Computed values

With DFT (PBEsol), we obtain for Ag5PS4Cl2 in No. 38 ([001]–[100] shear strain: +3.38%) (remark: without LO-TO splitting) a highest optical phonon frequency at Γ of 501 cm^-1.
Calculations on SnSi3 in R3m with GFN1-xTB (tight binding) yield a volume of 24.4 Å³/atom.
With PBE+U, we obtain for VLi3Na2O5 in No. 15 a lattice parameter along the a axis of 5.763 Å, a b of 9.774 Å, a lattice constant c of 9.179 Å and a conventional-cell β of 102.2 deg.
Calculations on In3GaAl2N6 in P3m1 (+0.5% biaxial strain in the (10-10) plane) with PET-OMat-S (machine-learned potential) yield a strain energy Es of 0.610 meV/atom and an average in-plane stress (σxx + σyy)/2 (tensile > 0) of 1.427 GPa.
Calculations on Ga2InAs3 in No. 186 with r²SCAN+D4 yield a volume of 24.4 Å³/atom.
With DFT (PBE), we obtain for HgCdSeTe in No. 156 a lowest zone-center optical phonon frequency (negative if imaginary) of 24.94 cm^-1.
Calculations on SnCO4 in I-4 with DFT (r2SCAN) yield a volume of 12.3 Å³/atom.
Calculations on SnTiS2Se2 in No. 156 with DFT (r2SCAN) (remark: doubtful: it includes the strain energy of another functional's geometry) yield an enthalpy of formation of -0.91 eV atom⁻¹.
With CHGNet 0.3.0 (machine-learned potential), we obtain for CsGeCl3 in Pm-3m (on the lattice of CsGeBr3) an aggregate compressional wave velocity VP of 3.418 km/s, a vt (polycrystal) of 1.828 km/s and a ΘD (elastic) of 185.7 K.
With DFT (PBEsol), we obtain for SnC in No. 186 (+3% [1-100] uniaxial strain, lateral dimensions fixed) an electron effective mass m* of 0.07 m₀.
Calculations on TiSiN2O in No. 9 with DFT (r2SCAN) yield a lattice parameter along the a axis of 9.545 Å, a b of 5.802 Å, a lattice constant c of 5.085 Å, a D_calc of 2.829 g cm⁻³, a mean NN distance of 1.706 Å and a conventional-cell β of 90.25 deg.
Calculations on Ni in No. 229 with r²SCAN+rVV10 yield an electronic density of states near the Fermi level (within about 0.2 eV) of 1.104 states/eV per atom, an avg. Fermi velocity vF of 3.865 10⁵ m/s, a spin polarisation in the vicinity of the Fermi level of -71.79 %, a maximum atom-resolved spin moment of 0.623 μB and a total energy with respect to the face-centered cubic phase of 112.2 meV/atom. Experiment gives Ni (fcc, Fm-3m) an ordered moment of 0.6 μB (for Ni, 0 K, neutron diffraction).